1. Pd6PtBi in #123: DFT-r2SCAN NN Pd–Pd separation 2.75 Å, shortest Pd–Bi bond length 2.81 Å, shortest Pd–Pt bond length 2.81 Å
2. Mg3Cr2O8 in #20: r2SCAN+U shortest Cr–O bond length 1.68 Å, shortest Mg–O bond length 2.01 Å
3. C4H14Cl2N2O6Zn in #15: r2SCAN+rVV10 shortest H–O bond length 0.98 Å, shortest N–H bond length 1.03 Å, shortest H–C bond length 1.09 Å, shortest C–O bond length 1.25 Å, shortest Zn–O bond length 1.97 Å, shortest Zn–Cl bond length 2.23 Å
4. Ba2SnTe3 in #164: r2SCAN+rVV10 shortest Sn–Te bond length 3.27 Å, shortest Ba–Te bond length 3.47 Å
5. CoNi2Pt in #139: DFT-r2SCAN shortest Co–Pt bond length 2.56 Å, NN Ni–Ni separation 2.56 Å
6. Nb2AsP in Imm2: DFT-r2SCAN shortest Nb–P bond length 2.54 Å, shortest Nb–As bond length 2.61 Å
7. MgCr2SnSe6 in #146: DFT-r2SCAN shortest Cr–Se bond length 2.53 Å, shortest Mg–Se bond length 2.63 Å, shortest Sn–Se bond length 2.67 Å
8. Rb2LiMnCl5 in #36: r2SCAN+U+rVV10 shortest Li–Cl bond length 2.24 Å, shortest Mn–Cl bond length 2.43 Å, shortest Rb–Cl bond length 3.15 Å
9. La5Sn2Se2 in #64: r2SCAN+rVV10 NN Sn–Sn separation 3.03 Å, shortest La–Se bond length 3.05 Å
10. Y4SnSe2S in #74: r2SCAN+rVV10 shortest Y–S bond length 2.84 Å, shortest Y–Se bond length 2.88 Å, shortest Y–Sn bond length 2.94 Å
11. CaLa3As4 in #221: r2SCAN+rVV10 shortest Ca–As bond length 3.07 Å, shortest La–As bond length 3.07 Å
12. NaCa2AcS4 in #10: r2SCAN+rVV10 shortest Ca–S bond length 2.83 Å, shortest Na–S bond length 2.91 Å, shortest Ac–S bond length 2.94 Å
13. LaMgCu17 in #160: DFT-r2SCAN NN Cu–Cu separation 2.40 Å, shortest Mg–Cu bond length 2.92 Å, shortest La–Cu bond length 3.02 Å
14. Li2SrRu2O7 in I4/mmm: DFT-r2SCAN shortest Ru–O bond length 1.85 Å, shortest Li–O bond length 1.99 Å, shortest Sr–O bond length 2.72 Å
15. BaAuF in #63: r2SCAN+rVV10 shortest Ba–F bond length 2.60 Å, NN Au–Au separation 2.75 Å
16. Zr2CoAg in #123: DFT-r2SCAN shortest Zr–Co bond length 2.77 Å, shortest Zr–Ag bond length 3.02 Å
17. Ni2ZnSi in #123: DFT-r2SCAN shortest Ni–Si bond length 2.34 Å, shortest Ni–Zn bond length 2.58 Å
18. LaNiAs in P-6m2: DFT-r2SCAN shortest Ni–As bond length 2.40 Å, shortest La–As bond length 3.16 Å, shortest La–Ni bond length 3.16 Å
19. CaAgScTe3 in #63: r2SCAN+rVV10 shortest Ag–Te bond length 2.72 Å, shortest Sc–Te bond length 2.97 Å, shortest Ca–Te bond length 3.21 Å
20. Mo2RhPt in #25: DFT-r2SCAN shortest Mo–Rh bond length 2.72 Å, NN Mo–Mo separation 2.73 Å, NN Pt–Pt separation 2.73 Å
21. Tl3YAc2Se6 in #12: r2SCAN+rVV10 shortest Y–Se bond length 2.89 Å, shortest Ac–Se bond length 3.09 Å, shortest Tl–Se bond length 3.28 Å
22. Hf2Al in #194: DFT-r2SCAN shortest Hf–Al bond length 2.78 Å, NN Hf–Hf separation 2.94 Å
23. Ba3Pt2ZrO9 in #194: DFT-r2SCAN shortest Pt–O bond length 2.01 Å, shortest Zr–O bond length 2.07 Å, shortest Ba–O bond length 2.91 Å
24. Ag7Zn2Ga3 in P2/m: DFT-r2SCAN shortest Ag–Zn bond length 2.65 Å, NN Ag–Ag separation 2.66 Å, shortest Ag–Ga bond length 2.76 Å
25. K3Na2CuF9 in #11: DFT-r2SCAN shortest Cu–F bond length 1.87 Å, shortest Na–F bond length 2.14 Å, shortest K–F bond length 2.61 Å
26. K3TlBr6 in #14: r2SCAN+rVV10 shortest Tl–Br bond length 2.74 Å, shortest K–Br bond length 3.17 Å
27. Ba8RhAu2 in #12: r2SCAN+rVV10 shortest Ba–Rh bond length 2.99 Å, shortest Ba–Au bond length 3.17 Å
28. AgVO2(SeO3) in Pbcm: DFT-r2SCAN shortest V–O bond length 1.60 Å, shortest Se–O bond length 1.68 Å, shortest Ag–O bond length 2.31 Å
29. Sr2NiCuGa2 in #72: DFT-r2SCAN shortest Ni–Ga bond length 2.42 Å, shortest Cu–Ga bond length 2.51 Å, shortest Sr–Cu bond length 3.15 Å
30. CsNa3Li12Ge4O16 in I4/m: DFT-r2SCAN shortest Ge–O bond length 1.75 Å, shortest Li–O bond length 1.89 Å, shortest Na–O bond length 2.54 Å, shortest Cs–O bond length 2.97 Å
31. LaRhIr2Ga4 in #166: DFT-r2SCAN shortest Rh–Ga bond length 2.54 Å, shortest Ir–Ga bond length 2.57 Å, shortest La–Ga bond length 3.11 Å
32. Li2VI4 in #65: r2SCAN+U+rVV10 shortest V–I bond length 2.88 Å, shortest Li–I bond length 2.95 Å